First-principles data

HSE06//r²SCAN+rVV10 gives a single Mg adatom on bare MgO(100) (remark: the same calculation in r2SCAN+rVV10 missed its lab check on barriers) an Ed (hopping, easiest direction) of 0.207 eV. GGA-PBEsol predicts that the point defect Nb_Hf in monoclinic HfO2 in P21/c, monoclinic (charge +1) has a smallest eigenvalue of the on-site force-constant matrix of Nb of 27.1 eV/Å², an on-site force constant of Nb along the intermediate principal axis of 27.5 eV/Å² and a maximum principal value of the onsite force-constant tensor Φii of the niobium atom of 29.2 eV/Å². BEEF-vdW on rev-vdW-DF2 geometries predicts that an ordered monolayer of the amine C4H11N (R-NH2 → RNH2*, R = butyl) on unmodified ruthenium (0001) (5.29 molecules per nm², 1 per cell) (remark: this kind of calculation missed its lab check; such changes were mostly too negative) has a work-function modification Δϕ due to the coating of -3.09 eV. transition-state theory on HSE06-D3(BJ)//r²SCAN+rVV10 gives the reaction SiH4(g) → SiH3* + H* (dissociative adsorption) at two neighbouring top atoms (bare Si and bare Si) on otherwise H-passivated Si(111) surface (1.15 nm² cell) (remark: r2SCAN+rVV10 missed its lab check on barriers) a log₁₀ of the first-order rate constant for reaction from the adsorbed state, in s⁻¹, at 800 °C of 10.5. rev-vdW-DF2 predicts that Al(CH3CH(CH2)CH3)3Cl* → Al(CH3CH(CH2)CH3)2Cl* + CH3CH(CH2)CH3* on the Al/Rh-terminated RhAl(110) surface (remark: this method missed its lab check) has an activation energy (Ea) relative to the adsorbed reactant state of 0.28 eV. r²SCAN gives a Zn atom (bonded to 4 O at 1.91 to 2.03 Å) in amorphous In-Zn-O with In:Zn = 1:1 (defect-free, quenched sample 2) (remark: such values missed their lab check; a learned potential made the glass) a ⁶⁷Zn quadrupolar coupling constant C_Q of -13.3 MHz and an EFG asymmetry parameter η of 0.71. HSE06//r²SCAN+rVV10 gives AlN(10-10), with one NH2 on each top Al and one H on each top N, after adsorbing 4.3 HCl per nm² (0.93 nm² cell) a vacuum-level shift ΔE_vac from the unmodified surface, with the slab-interior potential as reference of 3.06 eV. PBEsol (partly with r²SCAN force constants) + T-matrix and Boltzmann transport predicts that the point defect Si_Al in zinc-blende AlAs in F-43m, cubic (charge +1, no free-carrier scattering, 1e20 defects/cm³) (remark: the same calculation in r2SCAN missed its lab check on dopants that give free carriers; the defect's scattering is probably a little low) has an average defect scattering rate of 0.5 THz phonons from the force-constant difference alone of 0.0023 ns⁻¹, an average defect scattering rate of 1 THz phonons from the force-constant difference alone of 0.046 ns⁻¹, an average defect scattering rate of 1.5 THz phonons from the force-constant difference alone of 0.37 ns⁻¹, an average defect scattering rate of 2 THz phonons from the force-constant difference alone of 3.7 ns⁻¹, an average defect scattering rate of 3 THz phonons from the force-constant difference alone of 28 ns⁻¹ and an average defect scattering rate of 4 THz phonons from the force-constant difference alone of 43 ns⁻¹. ωB97M-V//ωB97X-D3(BJ) gives gaseous WH (name: tungsten monohydride) a W 6s contribution to the orbital occupied by the extra electron at the optimized anion geometry of 64 %, a H 1s contribution to the orbital occupied by the extra electron at the optimized anion geometry of 8 %, a W 5d contribution to the orbital occupied by the extra electron at the optimized anion geometry of 6 %, a weight of the relaxed anion's excess-electron orbital outside the span of the occupied free-atom shells of 21 % and an RMS radius of the excess-electron orbital in the relaxed anion of 2.6 Å. RPBE ΔSCF on r²SCAN+rVV10 geometries predicts that a surface Co atom (bonded to 9 Co, and to 2 C of the adsorbate; 0.1 Å above the adsorbate-free surface's top heavy atom) beside the adsorbed product of the step aniline → NHPh* + H* (aniline dissociates at a bond to H) on bare Co(0001) (coverage 1.19 per nm²) (remark: its lab check passed, but had no case like this; the product may have lower forms; about the mean of a spin-split line) has a ΔBE(Co 2p3/2) vs. the substrate peak of -0.10 eV. r²SCAN-D4/SMD//B3LYP-D4 with no outer waters predicts that the aqueous half-reaction [MoCl3(OH)(H2O)2] + H⁺ + e⁻ ⇌ [MoCl3(H2O)3] (remark: the same calculation in ωB97M-V/SMD missed its lab check; the method's mean absolute error on like measurements is 0.26 V) has a standard reduction potential vs. SHE of 0.13 V. r²SCAN+rVV10 gives the etch step (*O)3SiH + HCl(g) → (*O)2SiHCl + *OH (HCl breaking the Si-O back bond) on α-cristobalite SiO2(101) with 4.9 Si-H per nm² (1.63 nm² cell) (remark: charges from the smooth valence density) a Bader charge QB (reacting Si, TS) of 3.02 e, a Bader charge QB (reacting O, TS) of -1.56 e, a Bader charge QB (reacting Cl, TS) of -0.74 e and a Bader charge QB (reacting H, TS) of 0.70 e. r²SCAN+rVV10 gives CHF3/a-InGaZnO4 with 6.9 surface OH groups per nm² (coverage 0.86 per nm², intact) (remark: one small patch, and a learned potential made the glass; the surface is metastable, as it has a lower form) a deformation energy of the substrate of 0.18 eV, an adsorbate contribution to the deformation energy of 0.02 eV, an adsorbate-surface interaction energy relative to the deformed fragments of -0.71 eV, a nonlocal correlation contribution to the adsorption energy (dispersion) of -0.20 eV, a change in zero-point energy upon adsorption of 0.02 eV and a highest harmonic ν̃ of the adsorbate of 3183 cm⁻¹. ωB97M-V//r²SCAN+rVV10 gives the reaction O-H* + MoO2Cl2 → O-MoO2Cl* + HCl at a full inhibitor layer of chlorotrimethylsilane (bound by SiMe3Cl + H* → SiC3H9* + HCl; 2.7 per nm²), less one molecule per cell, on amorphous Al2O3 with 7.2 OH per nm² (1.11 nm² cell) (remark: not checked against measurements; one patch of a glass that a learned potential made; the slab has a lower form) an energy of the transition state with respect to the separated reactants of 0.01 eV, an activation barrier relative to the adsorbed state of 1.19 eV, a reaction energy from the separated reactants to the adsorbed products of -0.71 eV and a reaction energy to the fully separated products, referenced to the separated reactants of -0.34 eV. HSE06 (partly with r²SCAN force constants) + T-matrix and Boltzmann transport predicts that the point defect O_As in cubic BAs (charge +1, O relaxed off the site, no free-carrier scattering, 1e20 defects/cm³) (remark: the same calculation in r2SCAN missed its lab check on dopants that give free carriers; from a small supercell, whose images affect the defect strongly) has a κL reduction at 300 K of 94 % and an extra thermal resistivity at T = 300 K of 8.9 m K/kW. harmonic transition-state theory on rev-vdW-DF2 gives SiH3OC(CH3)(CHC(CH3)(O))* → acac* + SiH3* on Ir(111) (acac: acetylacetonate) (remark: this method missed its lab check on barriers; the path may rise further; the barrier may be far too high, as the path may not begin at the reactant's lowest pose; it probably has a faster way to split; only an estimate, as no saddle converged; further bonds break past the saddle) a base-10 logarithm of the per-site reverse rate constant in s⁻¹ at 300 °C and unit coverages of 2.1 and a log₁₀ of the surface reaction probability per collision from the gas phase at 300 °C of 0.0.